At the HSE06@PBE level, HfZrO4 (P-4m2) ([110] axis strained uniaxially by +0.8%) shows a calculated smallest direct gap of 6.339 eV.
At the PBE level, LiGaS2 (P3m1) shows a lattice constant a of 3.911 Å, a lattice constant c of 19.39 Å, a density of 2.730 g/cm³ and a mean distance to the nearest neighbour of 2.300 Å. As measured, LiGaS2 (Pna21) has a density of 2.94 g/cm³ (calculated X-ray density).